DFT results

anatase TiO2 supercell of 8 formula units with 1 Mg and 1 W substituting for Ti, most stable configuration found, cell and ions fully relaxed, P-42m symmetry by r2SCAN+rVV10 (remark: not checked against measurements) -> ECoN(Mg) 6, largest deviation of Mg from its ideal lattice site 0.00 angstrom, average distance from W to its bonded neighbors 1.905 angstrom, shortest bond distance involving tungsten 1.875 angstrom, ECoN(W) 5.8, largest deviation of W from its ideal lattice site 0.00 angstrom
isolated neutral Ar–Tl atom pair, for the lowest-energy unrestricted determinant found by scalar-relativistic r2SCAN -> expectation value of S² at a separation of 2.2 Å 0.75, expectation value of S² at a separation of 2.4 Å 0.75, expectation value of S² at a separation of 2.6 Å 0.75, expectation value of S² at a separation of 2.8 Å 0.75, expectation value of S² at a separation of 3 Å 0.75, expectation value of S² at a separation of 3.25 Å 0.75
amorphous In2O3, O atom (bonded to 4 In; 3.03 Å from the defect) at an O vacancy (charge +2; the missing O was bonded to 3 In; nearest metals In at 2.4 Å, In at 2.6 Å, In at 2.8 Å, In at 3.8 Å and In at 3.9 Å) by DFT (r2SCAN) (remark: such values missed their lab check; a learned potential made the glass) -> ¹⁷O NMR quadrupolar coupling parameter C_Q -3.96 MHz, EFG asymmetry parameter η 0.48
bare a-InGaZnO4, C atom (in C2H5; bonded to 3 H and C) of reacted ZnEt2 (split into C2H5Zn (on O) and C2H5 (on In)), adsorbed at a surface density of 0.86 × 10¹⁴ per cm² by r2SCAN ΔSCF on r2SCAN+rVV10 geometries (remark: not checked against measurements; one small patch, and a learned potential made the glass; other products may be lower) -> core-level C 1s binding-energy shift (relative to C bonded to 3 H and C in gaseous ZnEt2) 0.20 eV, initial-state part of the C 1s shift (relative to C bonded to 3 H and C in gaseous ZnEt2) 1.47 eV, final-state (screening) part of the C 1s shift (relative to C bonded to 3 H and C in gaseous ZnEt2) -1.27 eV
amorphous TiO2 with 4.1 OH per nm², reaction Ru(EtCp)(NC4H4) → RuC11H13N(H)* (in which the surface's O-H bond parts, with what it took from the surface in brackets; Ru(EtCp)(NC4H4) = (ethylcyclopentadienyl)(pyrrolyl)ruthenium), 1.46 nm² cell by optB88-vdW//r2SCAN+rVV10 (remark: not checked against measurements; one patch of a glass that a learned potential made) -> E(adsorbed products) − E(separated reactants) -1.96 eV
interstitial N2 molecule in a-InZnO with In:Zn = 1:5, site: beside a void, form at q = 0: N2 molecule, metal bonds: Zn at 2.48 Å on the first N, none on the second N, E_C − E_F = 0 eV, reference: N2(g) by DD-PBE0 (remark: a learned potential made the glass; not checked against measurements; without dispersion; one site in one model) -> E_form, charge state 0 2.26 eV
wurtzite GaN (0001) slab model (space group P63mc, 10 cation layers, no substrate), 2×2 cell (35 Å²), adsorbed ion pairs at 3 per cell, F⁻ on the positive face, H⁺ on the negative face by LDA on r2SCAN+rVV10 geometries (remark: not checked against measurements) -> surface energy per unit area (mean of both faces, relative to the crystal and free HF at 0 K) 0.13 J m-2, E − E(bulk P63mc wurtzite + free HF) at 0 K 14.0 meV per cation, E_ads per charge pair put on the faces of the bare film by taking up HF (negative if favourable) -4.606 eV
2H-MoS2 in P63/mmc, Cl on S's site by hybrid DFT (HSE06) (remark: a charge may not be stable; this method missed its lab check) -> minimum stable charge q_min -1 e
gas-phase dissociative electron attachment e⁻ + pyrimidine → C4H3N2⁻ (SMILES [c]1cncnc1) + H by r2SCAN-D4//ωB97X-D3(BJ) (remark: not checked against measurements) -> thermochemical threshold E_th(0 K) 3.06 eV
clean RuAl(110), surface Ru atom (bonded to 6 Al and 4 Ru, and to Cl of the adsorbate; level with the adsorbate-free surface's top heavy atom; one of 4 alike) beside reacted SiMeCl3 (split into CH3Si (on Al and Ru) and 3 × Cl (on Al and Ru)), adsorbed at a surface density of 1.00 × 10¹⁴ per cm² by r2SCAN on r2SCAN+rVV10 geometries (remark: other products may be lower) -> Ru Bader charge (ground state) -1.59 e, Q_Bader of Ru (final state, incl. core-hole charge) -1.46 e, spread of initial-state Ru 3d5/2 binding-energy shifts over like sites (maximum minus minimum) 0.10 eV
amorphous WO3 with 4.1 OH per nm² (a model of tungsten's native oxide), reaction MoCl5 → MoCl4* + Cl*, 1.46 nm² cell, gas at 10 Pa by transition-state theory on HSE06-D3(BJ)//r2SCAN+rVV10 (remark: r2SCAN+rVV10 missed its lab check on sticking probabilities; one patch of a glass that a learned potential made; the product can fall back, so it assumes a further step that takes 1 s; the saddle may be that of another motion; with estimated vibrations) -> log10 of net reaction events per site per second at 150 °C, disregarding competing reactions -3.8, log10 of net reaction events per site per second at 250 °C, disregarding competing reactions -3.9, log10 of net reaction events per site per second at 350 °C, disregarding competing reactions -5.4, log10 of net reaction events per site per second at 450 °C, disregarding competing reactions -6.5
hydroxylated α-Al2O3(0001) slab carrying 15.3 bridging OH groups per square nanometer of surface, C atom (bonded to 2 H, N and C; one of 4 alike) of intact adsorbed Zr(NEtMe)4, adsorbed at a surface density of 0.73 × 10¹⁴ per cm² by HSE06 ΔSCF on r2SCAN+rVV10 geometries (remark: its lab check passed, but had no case like this) -> C 1s core-electron binding energy (CEBE) from the adsorbate-free substrate's vacuum level on a scale anchored to one measured line 289.81 eV